MoRhCu4 in F-43m by r2SCAN → electron-phonon coupling strength λ 0.951, electronic mean free path at T = 300 K 1.562 nm
Ni3Sb in Pm-3m by r2SCAN → electron-phonon coupling strength λ 0.405, electronic mean free path at T = 300 K 3.417 nm
NbVN2 in Pmc21 by PBEsol (remark: doubtful) → electron-phonon coupling strength λ 0.097, electronic mean free path at T = 300 K 19.84 nm
TiVNb2N2 in Imm2, on the lattice of TiVMo2N2 by PBEsol → electron-phonon coupling strength λ 0.692, electronic mean free path at T = 300 K 2.474 nm
NbWMoC3 in Amm2 by r2SCAN → electron-phonon coupling strength λ 0.550, electronic mean free path at T = 300 K 4.706 nm
BaZn in Pm-3m by r2SCAN → electron-phonon coupling strength λ 0.554, electronic mean free path at T = 300 K 5.426 nm
HfZrZn2 in Fm-3m by PBEsol (remark: doubtful) → electron-phonon coupling strength λ 0.090, electronic mean free path at T = 300 K 18.59 nm
NbMo7 in Cmmm by r2SCAN → electron-phonon coupling strength λ 0.336, electronic mean free path at T = 300 K 15.46 nm
Ta2WTiC2 in Pm by PBEsol → electron-phonon coupling strength λ 0.217, electronic mean free path at T = 300 K 8.825 nm
ZrCu2Zn in Fm-3m by PBEsol → electron-phonon coupling strength λ 0.328, electronic mean free path at T = 300 K 7.730 nm
ScAgZn2 in Fm-3m by r2SCAN → electron-phonon coupling strength λ 0.409, electronic mean free path at T = 300 K 7.048 nm
Sr2PdGa3 in Pmm2 by r2SCAN → electron-phonon coupling strength λ 0.504, electronic mean free path at T = 300 K 5.493 nm